First-principles data

We ran HSE06 ΔSCF on r2SCAN+rVV10 geometries on a Hf atom (bonded to 4 N, and to O of the surface) of intact adsorbed Hf(NMe2)4 on hydroxylated m-HfO2(-111) with 2.3 terminal OH, 2.3 bridging OH and 2.3 H2O per nm² (θ = 0.76 nm⁻²) (remark: its lab check passed, but had no case like this; at best metastable, as a reacted form is lower; a bond of the surface opens; less sure for a transition metal in a compound) and found that its ΔE_B(Hf 4f7/2) relative to the substrate line is -0.60 eV.